According to WC, manganese hexafluorotitanate (MnTiF$_{6}$) in R$\bar{3}$, #148 has a maximum local spin moment of 4.390 μB. At the DFT-HSE06 level, KLaSSe in R3m, #160 shows a computed minimum direct energy gap of 3.599 eV and a hole conductivity effective mass (directional harmonic mean) of 0.714 m₀. At the r²SCAN+rVV10 level, Ru$_{2}$Si in Fm$\bar{3}$m, #225 shows a density of states N(E) averaged over approximately E$_{F}$ ± 0.2 eV of 1.053 states/eV per atom and an average electron speed at the Fermi level of 5.152 10⁵ m/s. At the r²SCAN+rVV10 level, Y$_{2}$HfZrSb$_{2}$ in Immm, #71 shows a V/N of 24.9 Å^3/atom. According to DFT-PBEsol, Ti$_{3}$Nb$_{2}$Pd in P4/mmm, #123 has a V/N of 16.2 Å^3/atom. According to DFT-PBEsol, Ga$_{2}$SbTeSe$_{3}$ in Cm, #8 has a computed energy band gap of 0.00 eV. At the DFT-PBEsol level, A15 V3Ir in Pm-3n (+0.75% shear strain between [001] and [110]) shows a density of states N(E) averaged over approximately E$_{F}$ ± 0.2 eV of 0.660 states/eV per atom, a strain-induced change in total energy of 0.255 meV atom⁻¹ and a tangential stress of 0.823 GPa. According to DFT-HSE06, Al2In2PAsSb2 in Cm (-1.5% uniaxial strain along [100]) has a V/N of 27.7 Å^3/atom. At the DFT-HSE06 level, Na3WO3F3 in R3 (remark: doubtful) shows a hole conductivity effective mass (directional harmonic mean) of 8.999 m₀. At the DFT-r2SCAN level, V$_{3}$W$_{5}$ in Im$\bar{3}$m, #229 (-0.75% (110) biaxial strain) shows a V/N of 14.7 Å^3/atom. According to DFT-PBEsol, Al$_{3}$PSb$_{2}$ in Imm2, #44 (+4.5% (001) biaxial strain) has a V/N of 27.0 Å^3/atom. According to DFT-PBEsol, Hf$_{4}$CN$_{3}$ in P$\bar{3}$m1, #164 has a V/N of 11.6 Å^3/atom. At the DFT-HSE06 level, Sc$_{6}$Al$_{2}$O in Fm$\bar{3}$m, #225 shows a K$_{0}$ of 84 GPa. According to DFT-HSE06, RaPbSe2 in R-3m has a lowest q = 0 optical phonon frequency ν$_{opt}$ (minus sign if imaginary) of 31.40 cm⁻¹. According to SevenNet-0 (machine-learned potential), Ba3Bi2O5Se in P4/mmm (on the lattice of Ba3In2O5Se) (remark: without LO-TO splitting) has a top zone-centre optical mode of 546 cm⁻¹. At the DD-RSH-CAM level, BeZn$_{3}$S$_{2}$Se$_{2}$ in Amm2, #38 shows a computed minimum direct energy gap of 3.745 eV. At the r²SCAN+D3(BJ) level, W$_{2}$VS$_{5}$Te in Cm, #8 shows a computed energy band gap of 0.00 eV. According to SevenNet-0 (machine-learned potential), Mg3ZnS3Te in Pm has a lowest q = 0 optical phonon frequency ν$_{opt}$ (minus sign if imaginary) of 57.01 cm⁻¹. At the DFT-HSE06 level, Cd$_{2}$Hg$_{2}$Zn$_{3}$Te$_{7}$ in R3m, #160 shows a V/N of 32.6 Å^3/atom. According to DFT-PBEsol, SrHfIrAl in F$\bar{4}$3m, #216 has an E$_{form}$ of -0.16 eV per atom. At the DFT-HSE06 level, Zr2Mo in C2/m (on the lattice of Ti2Mo) shows a computed energy band gap of 0.00 eV. According to DFT-PBEsol, PdPt$_{5}$Cu$_{2}$ in I4/mmm, #139 has an E$_{form}$ of -0.10 eV per atom. At the DFT-PBEsol level, Ni$_{2}$C in I4/mcm, #140 shows a density of states N(E) averaged over approximately E$_{F}$ ± 0.2 eV of 0.382 states/eV per atom. According to DFT-HSE06, Ta$_{4}$NiAl in I422, #97 has a V/N of 16.3 Å^3/atom. According to PET-MAD-S 1.6 (machine-learned potential), WRu$_{3}$AlGa in I4/mmm, #139 has a K$_{0}$ of 217 GPa. According to DFT-PBEsol, SnPbGe4S2Te4 in Cm (+1.5% biaxial strain in the (001) plane) has a lowest q = 0 optical phonon frequency ν$_{opt}$ (minus sign if imaginary) of 39.93 cm⁻¹. At the r²SCAN+D3(BJ)-ATM level, Sr2AlNbO6 in Fm-3m shows an E$_{form}$ of -3.34 eV per atom. According to mBEEF, bismuth oxyselenide (Bi$_{2}$O$_{2}$Se) in I4/mmm, #139 (under an applied pressure of 2.5 GPa) has a computed energy band gap of 0.87 eV. At the optB86b-vdW level, Sc$_{4}$InGaN$_{2}$ in P$\bar{6}$m2, #187 shows a density of states N(E) averaged over approximately E$_{F}$ ± 0.2 eV of 0.531 states/eV per atom. According to RPA@r²SCAN, LaTaNbIr$_{2}$ in F222, #22 has an alloy formation enthalpy from the I4/mmm parent compounds LaTa$_{2}$Ir$_{2}$ and LaNb$_{2}$Ir$_{2}$ of 3.132 meV atom⁻¹. According to DFT-PBEsol, GaSnSb in P$\bar{3}$m1, #164 (uniaxially strained by +3% along [1$\bar{1}$00]) has a V/N of 31.4 Å^3/atom. At the DFT-r2SCAN level, HfTaWMo in Pm shows a λ$_{ep}$ of 0.718 and an electronic mean free path at T = 300 K of 4.376 nm.